First-principles data

We ran r2SCAN+SOC on HfZr₂ (#191) and found that its volume is 23 Å^3/atom.
We ran r2SCAN+rVV10 on Fe substituting for Ni (next to 9 Ni and 3 Pt) in Pt3Ni5 (C2/m) (1 in 15) and found that its electronic density of states near the Fermi level (within about 0.4 eV) is 0.899 states/eV per atom, its spin polarisation of the electronic states near the Fermi level is -55.85 %, its M_tot per cell is 17.28 μ_B and its maximum site-projected spin moment is 3.289 μ_B.